Calculated properties

| formula | space group | case | method | remark | result |
|---|---|---|---|---|---|
| Ni3Ti2 | Cmcm | (001) facet, d_slab = 4.3 Å | HSE | - | computed electronic band gap 0.00 eV |
| TiSi2 | P3_212 | Ga_Ti, 1 in every 9 substituted | HSE | - | density of states within about 0.4 eV of the Fermi energy 0.286 states/eV per atom |
| YBaSe2F | P4/mmm | La_Y, 1 in every 8 substituted | r²SCAN+D3(BJ)+SOC | doubtful: it includes the strain energy of another functional's geometry | substitution energy E_sub 0.54 eV |
| Al6FeSi2 | P-62m | - | r²SCAN | - | lattice parameter a 6.644 Å; lattice constant c 3.564 Å |
| Pt2CoRh | R-3m | - | HSE | doubtful: it includes the strain energy of another functional's geometry | E_f -0.20 eV per atom |
| Ti5Hf2N7 | R-3m | Pb_Ti (site 3 of 3), doped with 6.67% lead | DFT-LDA | - | density of states within about 0.4 eV of the Fermi energy 0.387 states/eV per atom |
| Al5Cu7Ti | C2 | Si_Al (next to 6 Cu), 1 in every 10 substituted | r²SCAN+D3(BJ)-ATM | - | density of states within about 0.4 eV of the Fermi energy 0.328 states/eV per atom |
| Pd2FeO6 | P-31m | sheet, 2-layer | r²SCAN | - | largest on-site spin moment 3.455 Bohr magnetons |
| Mo2Se3Te | C2/m | - | r²SCAN | - | hole effective mass (harmonic mean over directions) 1.249 mₑ |
| Cd3MgS3Se | Pmmm | - | r²SCAN | - | cell volume per atom 20.4 Å^3/atom |
| InCo2Hf2 | - | (100) film, thickness ≈ 7 Å, indices referred to the ordered cell | DFT-LDA | - | computed electronic band gap 0.00 eV |
| In2Ag2Au7 | C2/m | V_Au^0 (11-fold site), relative to the pure elements, supercell of 33 atoms | r²SCAN+SOC | doubtful: it includes the strain energy of another functional's geometry | formation energy E_f 0.62 eV |
| Sr3SiO | Pnma | - | r²SCAN+D4 | - | E_f -1.50 eV per atom |
| CaTi2O4 | Cmcm | - | PBEsol+DMFT | - | largest persistent d-electron local moment in the paramagnet 0.227 Bohr magnetons; maximum equal-time d-shell moment 1.335 Bohr magnetons |
| Nb3In | Pm-3n | Mn substituting for Nb, 1 in 24 | HSE12s | - | density of states within about 0.4 eV of the Fermi energy 0.881 states/eV per atom; spin polarisation near the Fermi level -2.39 %; net spin magnetisation per cell 5.012 Bohr magnetons; largest on-site spin moment 4.488 Bohr magnetons |
| Mg6In2Ga | P-62m | (10-10) surface, 13.9 Å film | GGA-PBEsol | - | γ_surf 0.70 J/m^2 |
| Fe2As2TeSe | P-1 | - | r²SCAN | - | E_f -0.18 eV per atom |
| Na3N | Pm-3m | P_N, 1 in every 8 substituted | HSE | - | density of states within about 0.4 eV of the Fermi energy 0.539 states/eV per atom |
| Pd2Nb3 | I4/mmm | - | r²SCAN+SOC | - | density of states within about 0.2 eV of the Fermi energy 0.764 states/eV per atom |
| Sn3Se2S4 | P-1 | sheet, layer number N = 1 | r²SCAN+D3(BJ) | doubtful | hole effective mass (harmonic mean over directions) 0.470 mₑ |
| CuPdPt2Sc4 | R-3m | - | r²SCAN+rVV10+SOC | - | density of states within about 0.4 eV of the Fermi energy 0.576 states/eV per atom |
| AlGaPt2Zr2 | Amm2 | - | r²SCAN | - | cell volume per atom 17.2 Å^3/atom |
| CrGaInScO6 | R3 | - | r²SCAN | - | cell volume per atom 10.9 Å^3/atom |
| GaYF6 | Fm-3m | (001) facet, d_slab = 16.2 Å | mBEEF | - | ionisation energy 9.37 eV |